Simulation summary

Compound	System	Functional	Remark	Result
GeSe (amorphous)	reaction Ge-Ge + H2S → Ge-SH + H-Ge of one molecule with one Ge-Ge bond, for one 2.72 Å bond taken as typical, between an attacked Ge with 2 Se and 1 Ge nearest neighbours and a leaving Ge with 2 Se and 2 Ge at 114°, 115° and 127° to the bond	r2SCAN+rVV10	a learned potential made the glass	calculated band gap E_g at Γ of the pristine host (no molecule present) 1.00 eV; calculated reactant-state energy gap of the cell at the Gamma point (molecule alongside) 1.07 eV; calculated HOMO–LUMO gap of the transition-state cell at Γ 0.99 eV; calculated cell bandgap at the Γ point after the reaction 1.09 eV
Hf₂Si₂O₅N₂ (amorphous)	reaction Si-O + HCl → Si-Cl + H-O of one molecule with one Si-O bond, at a 1.7 Å bond chosen as representative, where the Si under attack is bound to 3 O and 1 N and the departing O to 2 Si and 1 Hf, that O having back bonds at 121° and 127° to the bond	PBE0-D3(BJ) on r2SCAN+rVV10 geometries	a learned potential made the glass	calculated band gap E_g at Γ of the pristine host (no molecule present) 4.96 eV
ZnSnO₃ (amorphous)	reaction Sn-O + H2O → Sn-OH + H-O of one molecule with one Sn-O bond, one representative bond of length 2.13 Å between the attacked Sn (bound to 6 O) and the departing O (bound to 1 Zn and 2 Sn, at 102° and 134° to the bond)	PBE0-D3(BJ) on r2SCAN+rVV10 geometries	a learned potential made the glass; the molecule falls apart with no barrier; the attacked bond doesn't fully break	calculated cell bandgap at the Γ point after the reaction 2.84 eV
Ga₂O₃ (amorphous)	reaction Ga-O + HF → Ga-F + H-O of one molecule with one Ga-O bond, attack on Ga bonded to 6 O, cleaving one typical 2.01 Å bond to O that links 3 Ga, at 107° and 131° to that bond	PBE0-D3(BJ) on r2SCAN+rVV10 geometries	a learned potential made the glass; the molecule falls apart with no barrier; the attacked bond doesn't fully break	calculated cell bandgap at the Γ point after the reaction 4.37 eV
amorphous SnO2	reaction Sn-O + H2O → Sn-OH + H-O of one molecule with one Sn-O bond, at one 2.05 Å bond picked for a low transition state, with the attacked Sn bonded to 5 O, and the leaving O to 3 Sn at angles of 106° and 126° to the bond	PBE0-D3(BJ) on r2SCAN+rVV10 geometries	a learned potential made the glass	calculated band gap E_g at Γ of the pristine host (no molecule present) 3.08 eV; calculated reactant-state energy gap of the cell at the Gamma point (molecule alongside) 3.18 eV
organosilicate glass (SiCOH) with 25% of the bridging O atoms replaced by CH₂ (Si₃₂C₁₆O₄₈H₃₂ supercell)	reaction Si-O + H2S → Si-SH + H-O of one molecule with one Si-O bond, at a typical Si–O–Si linkage of 133°, breaking bond 1.62 Å, target Si bonded to 3 O and 1 C, leaving O to 2 Si	PBE0-D3(BJ) on r2SCAN+rVV10 geometries	the glass is a bond-switching model	calculated band gap E_g at Γ of the pristine host (no molecule present) 7.17 eV; calculated reactant-state energy gap of the cell at the Gamma point (molecule alongside) 7.12 eV
amorphous InGaZnO4	reaction Zn-O + H2S → Zn-SH + H-O of one molecule with one Zn-O bond, at one 2 Å bond picked for a low transition state, with the attacked Zn bonded to 4 O, and the leaving O to 1 Ga, 2 Zn and 1 In at angles of 111°, 120° and 122° to the bond	PBE0-D3(BJ) on r2SCAN+rVV10 geometries	a learned potential made the glass; the molecule falls apart with next to no barrier	calculated cell bandgap at the Γ point after the reaction 2.99 eV
Nb₂O₅ (amorphous)	reaction Nb-O + H2 → Nb-H + H-O of one molecule with one Nb-O bond, attack at the Nb of one NbO6 unit, 2 Å bond taken as typical, leaving O shared by 2 Nb with a bridging angle of 163°	PBE0-D3(BJ) on r2SCAN+rVV10 geometries	a learned potential made the glass; reducing the cations instead may be far more favourable; the attacked bond doesn't fully break	calculated cell bandgap at the Γ point after the reaction 4.54 eV